Relaxed structures from a DFT study of these cases:
- an O vacancy near the interface of amorphous Al2O3 on amorphous InGaZn4O7
- an O vacancy with 2 N in place of 2 O beside it near the interface of amorphous Al2O3 on amorphous InGaZn4O7

They can include metastable forms and reference structures, such as a clean host or a free molecule. Learned potentials proposed many of the starting structures, and made any amorphous part.

A periodic cell (Al52Ga11In11N2O152Zn44, charge +5, net moment 1 μB), relaxed in r2SCAN:
272
Lattice="11 0 0 0 11 0 0 0 25.5228" pbc="T T T"
Al 3.638 1.378 0.066
Zn 3.573 4.401 0.088
Zn 0.562 1.342 0.246
O 5.541 3.954 0.193
O 8.567 7.756 0.174
Al 10.699 4.584 0.378
Zn 2.243 7.033 0.442
Zn 5.103 8.669 0.396
Ga 6.644 0.503 0.524
Zn 10.512 7.932 0.469
O 6.984 9.728 0.587
In 7.56 5.816 0.703
O 3.224 8.883 0.79
Zn 8.614 2.324 1.415
O 2.992 5.616 1.443
O 6.019 7.208 1.419
O 3.923 1.937 1.72
O 10.416 1.577 1.84
O 6.865 1.374 2.124
O 7.763 3.982 2.09
O 0.899 7.629 2.088
In 7.743 8.451 2.131
O 10.862 4.472 2.171
In 5.718 3.203 2.281
Zn 4.479 6.524 2.367
Zn 1.357 5.708 2.582
O 8.703 6.604 2.576
Zn 2.399 8.918 2.629
Zn 10.685 10.897 2.752
O 9.547 9.352 2.958
O 1.67 10.701 2.999
Ga 3.058 0.972 3.054
Zn 0.334 2.775 3.181
O 4.897 4.887 3.312
Zn 10.492 7.67 3.496
In 8.956 4.814 3.641
O 3.819 7.914 3.605
O 6.967 9.582 3.671
Zn 6.324 0.598 3.829
O 4.404 10.972 3.801
O 2.139 2.389 3.918
O 5.439 2.495 4.401
O 1.971 5.461 4.439
Zn 5.262 8.973 4.43
In 3.466 3.858 4.617
Ga 8.675 10.009 4.607
O 10.213 3.365 4.741
O 10.32 0.163 4.777
Zn 5.766 5.776 4.809
O 0.976 8.392 4.814
O 9.966 6.341 5.033
Zn 2.649 7.284 5.047
Zn 1.121 10.338 5.009
O 7.688 0.443 5.336
O 7.578 5.011 5.28
O 6.385 7.401 5.554
Zn 4.329 0.565 5.668
In 0.39 4.865 5.728
Zn 9.402 1.591 5.834
Ga 8.161 6.874 5.882
O 8.943 8.67 5.861
O 2.448 0.234 6.139
O 4.664 4.68 6.07
In 6.445 3.262 6.15
O 5.033 9.767 6.215
In 10.819 8.013 6.544
Zn 1.42 1.734 6.557
O 1.829 3.606 6.669
O 3.317 7.698 6.802
Zn 6.664 10.759 6.863
O 5.435 1.449 7.062
O 8.183 2.442 7.13
Zn 5.367 8.109 7.191
Zn 2.904 9.601 7.334
O 0.578 6.195 7.418
O 10.762 1.512 7.496
O 0.903 9.356 7.627
O 8.68 6.822 7.723
Zn 4.649 5.106 7.935
O 6.202 3.997 8.236
Zn 2.352 6.828 8.173
Zn 9.696 2.837 8.434
O 6.798 9.597 8.405
Zn 4.195 1.187 8.513
Ga 1.941 3.788 8.515
O 5.579 6.739 8.535
Zn 0.14 10.879 8.459
Zn 6.916 2.239 8.672
Zn 7.264 5.613 8.692
Zn 10.221 5.724 8.816
O 3.865 10.31 8.922
O 2.702 2.229 9.08
O 3.078 5.126 9.091
In 8.351 8.426 9.109
O 8.781 4.466 9.193
O 0.372 3.996 9.432
O 9.547 10.111 9.564
O 5.667 1.359 9.935
O 2.425 7.693 9.865
Zn 5.695 10.201 9.968
O 8.599 2.012 10.066
O 10.308 7.108 10.218
O 1.195 10.997 10.162
Zn 5.554 7.284 10.373
O 7.52 7.044 10.467
Ga 8.518 0.282 10.642
In 2.856 9.623 10.651
Ga 8.379 3.732 10.843
Ga 0.988 7.263 10.841
In 2.114 1.705 10.985
Zn 3.539 5.161 10.999
Zn 10.843 9.978 11.107
O 4.764 8.859 11.195
O 7.165 10.308 11.284
Ga 5.414 2.419 11.371
O 6.65 3.798 11.426
Zn 0.312 4.336 11.359
O 3.774 3.297 11.742
O 9.499 4.847 11.825
Zn 8.942 6.867 11.793
O 1.631 5.775 11.943
O 1.058 8.746 11.949
O 3.253 0.296 12.004
O 4.907 6.121 11.991
O 9.658 0.134 12.146
O 0.618 2.565 12.187
Zn 6.424 5.219 12.757
Zn 4.82 7.93 12.887
Ga 10.117 1.664 12.973
O 9.202 8.356 13.027
Zn 7.769 9.631 12.966
O 5.55 1.53 13.102
O 8.559 2.636 13.22
Al 3.984 0.646 13.533
Al 1.901 6.464 13.55
Zn 10.953 8.76 13.577
Zn 4.246 3.459 13.734
Zn 9.229 4.537 13.737
O 3.055 7.749 13.716
O 7.897 5.957 13.807
Ga 7.041 2.092 14.138
O 6.333 8.394 14.089
Zn 1.376 2.626 14.177
O 3.164 1.989 14.348
O 6.115 3.859 14.346
O 10.998 4.171 14.398
O 10.975 1.304 14.523
O 0.51 6.948 14.46
O 4.161 10.133 14.507
O 7.165 10.829 14.534
N 3.113 5.23 14.61
O 1.215 9.751 14.744
Al 2.801 8.988 14.935
Al 7.407 7.225 14.956
Al 5.802 9.819 15.22
Al 0.219 10.946 15.555
N 3.417 5.552 15.696
O 7.773 1.909 15.912
Al 10.623 7.067 15.918
O 9.558 10.332 15.888
Al 8.022 0.192 16.049
Al 6.211 4.525 16.023
O 8.909 7.67 15.996
Al 10.985 4.077 16.106
O 6.284 6.319 16.072
O 1.56 3.202 16.347
O 4.885 3.343 16.546
O 2.975 8.198 16.522
O 5.506 0.179 16.58
O 6.45 8.879 16.642
O 7.791 4.292 16.823
O 10.356 5.58 16.792
O 0.177 8.333 17.035
O 0.739 0.427 17.099
O 10.133 2.926 17.109
Al 3.18 3.304 17.082
Al 9.522 9.043 17.094
Al 5.206 1.696 17.418
Al 0.713 2.047 17.523
Al 8.214 2.655 17.513
Al 3.342 6.394 17.576
Al 8.778 5.473 17.682
Al 6.279 7.401 17.716
Al 1.79 8.666 17.842
O 7.787 10.925 17.8
O 3.427 1.711 17.853
Al 6.133 10.188 18.011
O 2.949 4.688 18.101
O 6.516 2.49 18.341
O 4.929 6.416 18.359
O 7.728 6.638 18.45
O 2.24 7.173 18.639
O 9.479 9.473 18.771
O 2.278 10.073 18.764
O 9.047 1.922 18.973
O 1.016 2.88 19.032
O 5.739 8.768 18.986
O 5.155 0.325 19.198
Al 3.311 0.458 19.17
O 9.158 4.596 19.188
Al 9.015 0.175 19.319
Al 10.246 3.19 19.417
Al 5.884 3.177 19.823
Al 2.512 4.204 19.828
O 4.056 3.138 20.13
O 6.48 4.803 20.097
O 1.029 5.313 20.122
Al 5.151 5.967 20.102
O 0.724 8.478 20.12
Al 10.001 8.551 20.14
Al 8.126 5.687 20.245
O 10.709 0.318 20.293
Al 1.928 7.007 20.392
Al 1.213 10.201 20.431
O 9.249 7.065 20.459
O 3.528 5.615 20.643
Al 4.95 8.671 20.584
O 7.78 10.862 20.567
O 2.491 0.464 20.747
Al 6.145 0.403 20.913
O 3.236 8.351 20.982
O 6.019 2.131 21.207
O 10.495 3.092 21.156
O 5.827 7.21 21.155
Al 0.523 4.479 21.568
O 5.255 10.046 21.59
O 9.542 9.235 21.688
Al 10.778 1.425 21.778
Al 4.368 2.647 21.895
O 2.186 3.824 21.938
O 8.402 5.581 22.061
O 1.794 6.654 22.172
Al 9.031 7.333 22.239
Al 8.399 10.494 22.276
O 0.952 10.144 22.35
Al 2.397 0.349 22.572
O 9.238 1.132 22.558
Al 3.289 5.372 22.559
O 4.019 1.154 22.736
O 4.733 4.137 22.806
Al 2.954 8.1 22.786
O 1.145 1.663 22.947
O 6.827 0.335 22.963
O 7.617 8.003 22.983
O 10.758 4.892 23.079
O 4.207 6.862 23.141
Al 5.97 7.261 23.104
O 10.447 7.543 23.297
O 7.543 3.406 23.41
Al 8.929 4.615 23.417
Al 10.625 9.361 23.418
Al 5.072 10.576 23.395
O 3.255 9.874 23.477
Al 7.889 1.684 23.568
Al 0.812 6.398 23.734
Al 1.692 3.268 23.813
O 8.961 9.972 23.936
Al 6.044 4.262 24.03
O 2.276 5.075 24.075
O 5.735 8.898 24.079
O 6.567 5.92 24.19
O 1.944 7.886 24.261
Al 7.706 8.901 24.583
O 3.119 2.76 24.712
Al 2.132 9.613 25.04
O 5.053 0.434 25.087
O 0.45 3.174 25.138
O 0.311 9.58 25.11
O 9.07 4.716 25.19
O 8.005 1.482 25.283
O 2.191 0.364 25.509
O 0.349 6.165 25.478

A periodic cell (Al52Ga11In11N2O152Zn44, charge +6), relaxed in r2SCAN:
272
Lattice="11 0 0 0 11 0 0 0 25.5228" pbc="T T T"
Al 3.657 1.387 0.061
Zn 3.593 4.405 0.1
O 5.558 3.961 0.191
O 8.585 7.762 0.183
Zn 0.573 1.341 0.264
Al 10.711 4.586 0.394
Zn 5.116 8.679 0.4
Ga 6.654 0.504 0.53
Zn 2.256 7.045 0.46
Zn 10.527 7.936 0.482
O 6.992 9.728 0.592
In 7.571 5.816 0.707
O 3.239 8.897 0.797
Zn 8.625 2.32 1.415
O 2.998 5.616 1.447
O 6.031 7.21 1.414
O 3.949 1.934 1.714
O 10.418 1.57 1.845
O 6.882 1.367 2.13
O 7.773 3.979 2.083
O 0.911 7.628 2.092
In 7.749 8.448 2.138
O 10.864 4.471 2.187
In 5.736 3.197 2.274
Zn 4.494 6.52 2.359
Zn 1.367 5.699 2.586
O 8.71 6.601 2.587
Zn 2.407 8.924 2.632
Zn 10.673 10.891 2.755
Ga 3.064 0.968 3.034
O 9.549 9.342 2.976
O 1.666 10.705 2.989
Zn 0.338 2.763 3.187
O 4.904 4.878 3.301
Zn 10.492 7.653 3.487
In 8.965 4.798 3.637
O 3.825 7.907 3.591
O 6.97 9.576 3.679
Zn 6.326 0.589 3.829
O 4.4 10.964 3.793
O 2.15 2.388 3.885
O 5.447 2.484 4.389
O 1.974 5.439 4.445
Zn 5.261 8.966 4.421
In 3.476 3.836 4.589
Ga 8.673 9.993 4.625
O 10.209 3.344 4.745
O 10.315 0.154 4.789
Zn 5.761 5.764 4.803
O 0.987 8.397 4.802
O 9.975 6.331 5.037
Zn 2.648 7.268 5.014
Zn 1.124 10.349 4.987
O 7.575 4.995 5.266
O 7.68 0.425 5.353
O 6.385 7.39 5.539
Zn 4.309 0.549 5.655
In 0.395 4.829 5.724
Zn 9.397 1.566 5.848
Ga 8.161 6.852 5.856
O 8.941 8.655 5.891
O 2.436 0.216 6.149
In 6.442 3.247 6.134
O 4.651 4.662 6.059
O 5.011 9.749 6.211
In 10.841 8.003 6.519
Zn 1.389 1.668 6.671
O 1.788 3.552 6.708
O 3.317 7.683 6.768
Zn 6.633 10.739 6.856
O 5.409 1.439 7.05
O 8.185 2.44 7.124
Zn 5.354 8.076 7.166
Zn 2.891 9.577 7.319
O 0.576 6.174 7.41
O 10.731 1.425 7.585
O 8.624 6.758 7.7
O 0.897 9.318 7.664
Zn 4.617 5.051 7.929
Zn 2.394 6.744 8.102
O 6.172 3.957 8.229
O 6.762 9.574 8.401
Zn 4.158 1.199 8.493
Zn 9.68 2.803 8.453
Ga 1.9 3.745 8.549
O 5.533 6.703 8.52
Zn 6.915 2.208 8.648
Zn 0.09 10.784 8.554
Zn 7.219 5.575 8.666
Zn 10.157 5.677 8.729
O 3.842 10.319 8.913
In 8.32 8.385 9.042
O 2.586 2.131 9.096
O 3.058 5.072 9.112
O 8.737 4.444 9.195
O 0.324 3.998 9.437
O 9.487 10.046 9.62
O 2.433 7.7 9.773
O 5.631 1.36 9.894
Zn 5.685 10.205 9.953
O 8.581 2 10.072
O 10.238 7.131 10.094
Zn 5.519 7.254 10.349
O 1.093 10.786 10.326
O 7.48 7.052 10.454
Ga 0.945 7.187 10.579
In 2.865 9.59 10.614
Ga 8.515 0.279 10.672
Ga 8.37 3.717 10.848
In 2.022 1.581 10.996
Zn 3.504 5.127 11.046
O 4.752 8.836 11.191
Zn 10.677 9.725 11.231
Ga 5.41 2.408 11.328
O 7.079 10.438 11.328
O 6.643 3.784 11.443
Zn 0.305 4.34 11.366
O 3.78 3.267 11.744
Zn 8.919 6.845 11.732
O 9.483 4.868 11.817
O 1.611 5.804 11.836
O 3.227 0.239 12.023
O 4.898 6.113 11.999
O 1.046 8.419 12.052
O 9.674 0.161 12.155
O 0.619 2.574 12.183
Zn 6.435 5.233 12.742
O 9.268 8.53 12.694
Zn 4.815 7.914 12.885
Zn 7.673 9.614 12.927
Ga 10.125 1.68 12.985
O 5.529 1.528 13.114
Al 1.62 7.056 13.114
O 8.564 2.649 13.208
Al 3.956 0.615 13.543
Zn 4.376 3.3 13.68
Zn 9.211 4.569 13.733
Zn 10.783 8.9 13.715
O 7.9 6.032 13.785
O 3.073 7.73 13.778
Ga 7.07 2.054 14.126
O 6.339 8.419 14.083
Zn 1.381 2.676 14.157
O 3.153 1.984 14.345
O 6.151 3.852 14.353
O 10.958 4.163 14.398
O 0.422 7.029 14.388
O 0.007 1.319 14.524
O 7.175 10.847 14.534
N 3.287 5.24 14.642
O 4.149 10.126 14.554
O 1.22 9.753 14.759
Al 7.354 7.227 14.996
Al 2.808 8.969 14.998
Al 5.807 9.849 15.24
N 3.474 5.685 15.627
Al 0.253 10.984 15.576
O 7.821 1.919 15.904
Al 10.615 7.078 15.894
O 8.904 7.711 15.941
O 9.594 10.329 15.856
Al 8.062 0.206 16.034
Al 6.244 4.498 16.039
Al 10.988 4.092 16.1
O 6.245 6.296 16.08
O 1.58 3.238 16.336
O 5.524 0.196 16.583
O 4.875 3.374 16.553
O 2.951 8.136 16.575
O 6.44 8.868 16.636
O 7.826 4.303 16.823
O 10.365 5.601 16.78
O 0.165 8.329 17.035
O 0.748 0.451 17.124
O 10.161 2.948 17.131
Al 3.181 3.317 17.112
Al 9.513 9.057 17.094
Al 5.205 1.693 17.458
Al 0.744 2.077 17.527
Al 8.239 2.662 17.513
Al 8.807 5.477 17.696
Al 3.368 6.473 17.67
Al 6.298 7.423 17.753
O 7.821 10.906 17.774
O 3.417 1.721 17.856
Al 1.737 8.663 17.914
Al 6.154 10.208 18.019
O 2.959 4.751 18.065
O 6.533 2.517 18.327
O 4.957 6.447 18.409
O 7.771 6.673 18.418
O 2.231 7.192 18.703
O 9.503 9.488 18.772
O 2.289 10.085 18.765
O 9.062 1.93 18.972
O 1.054 2.918 19.028
O 5.761 8.794 18.999
O 5.169 0.365 19.173
Al 3.318 0.466 19.18
O 9.181 4.606 19.198
Al 9.044 0.188 19.33
Al 10.271 3.197 19.417
Al 5.908 3.2 19.82
Al 2.527 4.24 19.828
O 4.078 3.179 20.099
O 6.515 4.824 20.102
O 1.042 5.328 20.144
Al 5.177 5.977 20.149
O 0.73 8.505 20.109
Al 10.004 8.562 20.146
O 10.722 0.337 20.295
Al 8.164 5.678 20.277
Al 1.935 7.024 20.44
Al 1.216 10.224 20.45
O 9.253 7.077 20.466
Al 4.96 8.687 20.599
O 7.795 10.873 20.561
O 3.541 5.638 20.652
O 2.498 0.482 20.752
Al 6.175 0.431 20.956
O 3.245 8.366 21.004
O 6.02 2.16 21.203
O 10.52 3.094 21.152
O 5.844 7.235 21.176
Al 0.551 4.47 21.582
O 5.252 10.075 21.582
O 9.556 9.245 21.692
Al 10.793 1.433 21.793
Al 4.354 2.675 21.885
O 2.226 3.824 21.933
O 8.435 5.586 22.077
O 1.809 6.665 22.198
Al 9.048 7.343 22.254
Al 8.417 10.503 22.279
O 0.954 10.171 22.356
Al 2.409 0.369 22.584
O 9.249 1.141 22.56
Al 3.307 5.381 22.578
O 4.029 1.175 22.73
O 4.754 4.159 22.797
Al 2.975 8.113 22.811
O 6.836 0.353 22.937
O 1.157 1.683 22.957
O 7.635 8.011 22.997
O 10.785 4.883 23.091
Al 5.986 7.275 23.122
O 4.223 6.87 23.156
O 10.466 7.553 23.304
O 7.56 3.415 23.409
Al 8.953 4.614 23.432
Al 10.638 9.373 23.434
Al 5.077 10.588 23.397
O 3.262 9.89 23.483
Al 7.9 1.694 23.57
Al 1.703 3.277 23.837
Al 0.827 6.402 23.753
O 8.972 9.986 23.94
Al 6.061 4.27 24.029
O 2.288 5.078 24.083
O 5.744 8.914 24.076
O 6.585 5.927 24.193
O 1.957 7.898 24.278
Al 7.726 8.908 24.595
O 3.144 2.771 24.71
O 5.07 0.444 25.078
O 0.322 9.592 25.122
Al 2.143 9.625 25.054
O 0.47 3.177 25.163
O 9.086 4.717 25.201
O 8.009 1.482 25.281
O 2.207 0.378 25.508
O 0.36 6.167 25.489

A periodic cell (Al52Ga11In11N2O152Zn44, charge +4, net moment 2 μB), relaxed in r2SCAN:
272
Lattice="11 0 0 0 11 0 0 0 25.5228" pbc="T T T"
Al 3.625 1.348 0.061
Zn 3.543 4.364 0.076
Zn 0.555 1.315 0.245
O 5.516 3.923 0.2
O 8.561 7.738 0.174
Al 10.694 4.557 0.364
Zn 2.239 7.008 0.439
Zn 5.096 8.651 0.408
Ga 6.642 0.492 0.518
Zn 10.511 7.905 0.451
O 6.99 9.718 0.589
In 7.562 5.809 0.71
O 3.213 8.854 0.792
Zn 8.611 2.32 1.415
O 2.988 5.589 1.438
O 6.021 7.196 1.433
O 3.911 1.921 1.711
O 10.414 1.565 1.845
O 6.857 1.376 2.117
O 7.749 3.977 2.098
O 0.89 7.612 2.076
In 7.748 8.448 2.135
O 10.855 4.458 2.158
In 5.695 3.191 2.284
Zn 4.468 6.51 2.366
Zn 1.347 5.695 2.575
O 8.712 6.603 2.578
Zn 2.376 8.913 2.637
Zn 10.711 10.899 2.792
O 9.545 9.362 2.963
O 1.673 10.693 3.035
Ga 3.051 0.965 3.062
Zn 0.336 2.773 3.179
O 4.898 4.88 3.322
Zn 10.492 7.677 3.494
In 8.951 4.815 3.645
O 3.815 7.907 3.599
O 6.965 9.573 3.676
Zn 6.34 0.575 3.806
O 4.421 10.966 3.772
O 2.146 2.413 3.886
O 5.4 2.479 4.432
O 1.962 5.47 4.435
Zn 5.233 9.001 4.425
In 3.453 3.869 4.633
Ga 8.677 10.018 4.61
O 10.213 3.378 4.737
O 10.319 0.17 4.797
Zn 5.757 5.798 4.814
O 0.968 8.387 4.793
O 9.957 6.343 5.043
Zn 2.639 7.294 5.046
Zn 1.104 10.337 5.138
O 7.686 0.458 5.323
O 7.57 5.024 5.278
Zn 4.386 0.664 5.624
O 6.386 7.417 5.562
In 0.385 4.879 5.734
Zn 9.416 1.61 5.838
Ga 8.159 6.889 5.898
O 8.942 8.68 5.859
O 2.517 0.329 6.107
O 4.663 4.698 6.077
In 6.452 3.288 6.158
O 5.019 9.814 6.208
In 10.816 8.019 6.541
Zn 1.464 1.761 6.645
O 1.838 3.651 6.677
O 3.326 7.738 6.787
Zn 6.666 10.793 6.863
O 5.469 1.484 7.087
O 8.193 2.463 7.123
Zn 5.395 8.156 7.194
Zn 2.98 9.668 7.283
O 0.595 6.228 7.421
O 0.905 9.527 7.401
O 10.771 1.567 7.505
O 8.705 6.861 7.734
Zn 4.678 5.147 7.941
O 6.233 4.042 8.233
Zn 2.383 6.866 8.169
Zn 9.693 2.876 8.434
O 6.791 9.611 8.386
Zn 4.21 1.229 8.527
Ga 1.959 3.854 8.524
O 5.595 6.782 8.532
Zn 0.143 10.912 8.463
Zn 6.924 2.278 8.686
Zn 7.29 5.653 8.729
Zn 10.252 5.758 8.851
O 3.872 10.353 8.915
O 2.697 2.268 9.049
O 3.106 5.179 9.095
In 8.352 8.472 9.132
O 8.811 4.492 9.206
O 0.409 4.053 9.469
O 9.569 10.149 9.551
O 2.388 7.772 9.827
O 5.675 1.4 9.953
Zn 5.699 10.241 9.969
O 1.194 0.051 10.146
O 8.592 2.045 10.059
O 10.347 7.137 10.239
Zn 5.566 7.324 10.373
O 7.538 7.053 10.451
Ga 8.535 0.319 10.645
In 2.86 9.678 10.654
Ga 8.399 3.759 10.866
Ga 1.023 7.302 10.893
In 2.107 1.768 10.971
Zn 3.536 5.208 11.02
Zn 10.849 10.037 11.13
O 4.768 8.901 11.187
O 7.218 10.262 11.233
Ga 5.42 2.479 11.386
O 6.657 3.859 11.402
Zn 0.345 4.403 11.403
O 3.778 3.348 11.74
O 9.515 4.882 11.839
Zn 8.958 6.893 11.792
O 1.086 8.826 11.928
O 3.277 0.377 11.963
O 1.679 5.824 11.977
O 4.932 6.171 11.96
O 9.671 0.213 12.14
O 0.634 2.619 12.204
Zn 6.421 5.258 12.761
Zn 4.8 7.956 12.889
Ga 10.126 1.731 12.996
O 9.235 8.412 12.964
Zn 7.76 9.641 12.971
O 5.599 1.552 13.069
O 8.549 2.682 13.199
Al 4.018 0.732 13.493
Al 2.004 6.424 13.648
Zn 10.985 8.74 13.566
O 3.037 7.825 13.685
Zn 4.158 3.634 13.766
Zn 9.211 4.59 13.758
O 7.895 6.011 13.8
Ga 7.039 2.143 14.137
O 6.331 8.403 14.075
Zn 1.393 2.691 14.204
O 3.191 2.046 14.337
O 6.123 3.891 14.33
O 0.531 6.946 14.447
O 4.189 10.206 14.415
O 10.926 4.159 14.452
O 7.16 10.818 14.532
O 10.96 1.376 14.554
N 3.076 5.18 14.622
O 1.189 9.838 14.655
Al 2.792 9.115 14.855
Al 7.396 7.254 14.98
Al 5.776 9.823 15.203
Al 0.205 10.982 15.535
O 7.78 1.901 15.912
N 3.206 5.373 15.866
Al 10.647 7.048 15.912
O 9.556 10.345 15.883
Al 8.007 0.178 16.044
Al 6.21 4.532 16.013
O 8.929 7.678 15.986
O 6.304 6.316 16.083
Al 10.96 4.055 16.156
O 1.521 3.169 16.383
O 3.024 8.49 16.447
O 4.909 3.333 16.522
O 5.495 0.169 16.571
O 6.433 8.859 16.622
O 7.779 4.269 16.836
O 10.34 5.578 16.813
Al 3.178 3.357 16.998
O 0.214 8.331 17.005
O 0.724 0.407 17.099
Al 9.57 9.043 17.072
O 10.142 2.93 17.232
Al 5.177 1.7 17.374
Al 8.178 2.629 17.54
Al 0.761 2.014 17.57
Al 3.343 6.136 17.635
Al 8.761 5.457 17.693
Al 6.249 7.37 17.709
O 3.416 1.716 17.825
Al 1.875 8.681 17.753
O 7.767 10.896 17.797
Al 6.108 10.156 17.985
O 6.479 2.45 18.344
O 2.994 4.518 18.267
O 4.938 6.337 18.374
O 7.698 6.608 18.468
O 2.278 7.145 18.546
O 9.481 9.439 18.758
O 2.256 10.061 18.783
O 8.985 1.884 19.009
O 5.724 8.73 18.968
O 1.013 2.796 19.111
O 5.136 0.275 19.207
Al 3.296 0.461 19.16
O 9.135 4.573 19.198
Al 8.995 0.133 19.314
Al 10.218 3.149 19.381
Al 5.872 3.112 19.844
Al 2.5 4.069 19.931
O 6.47 4.737 20.126
O 1.026 5.288 20.098
Al 5.151 5.908 20.116
O 0.727 8.424 20.119
Al 10.006 8.511 20.126
O 4.06 3.022 20.219
Al 8.103 5.66 20.246
O 10.7 0.278 20.292
Al 1.921 6.966 20.335
Al 1.219 10.159 20.41
O 9.246 7.029 20.458
Al 4.949 8.624 20.569
O 7.769 10.794 20.568
O 3.538 5.544 20.67
O 2.491 0.433 20.752
Al 6.128 0.333 20.864
O 3.24 8.296 20.953
O 10.443 3.083 21.143
O 6.07 2.057 21.227
O 5.833 7.167 21.15
Al 0.463 4.482 21.539
O 5.263 9.988 21.595
Al 10.757 1.416 21.748
O 9.543 9.197 21.681
Al 4.443 2.566 21.944
O 2.119 3.805 21.918
O 8.377 5.565 22.067
O 1.786 6.627 22.149
Al 9.024 7.314 22.233
O 0.97 10.079 22.342
Al 8.394 10.454 22.276
O 9.226 1.1 22.546
Al 3.277 5.338 22.547
Al 2.39 0.305 22.561
O 4.026 1.091 22.762
O 4.724 4.083 22.832
Al 2.938 8.06 22.759
O 1.129 1.62 22.924
O 6.832 0.275 23.006
O 7.608 7.985 22.98
O 10.733 4.874 23.073
O 4.201 6.828 23.132
Al 5.964 7.233 23.104
O 10.438 7.51 23.298
O 7.529 3.376 23.419
Al 8.91 4.594 23.416
Al 10.631 9.326 23.402
Al 5.076 10.531 23.399
O 3.257 9.826 23.474
Al 7.883 1.649 23.563
Al 0.809 6.369 23.719
Al 1.668 3.231 23.78
O 8.974 9.938 23.933
Al 6.037 4.237 24.048
O 2.263 5.036 24.058
O 5.732 8.858 24.096
O 6.559 5.895 24.201
O 1.944 7.844 24.251
Al 7.703 8.884 24.58
O 3.091 2.721 24.698
Al 2.132 9.576 25.027
O 5.043 0.398 25.101
O 0.43 3.142 25.117
O 0.315 9.543 25.097
O 9.058 4.695 25.192
O 8.009 1.467 25.285
O 2.181 0.329 25.505
O 0.348 6.135 25.467
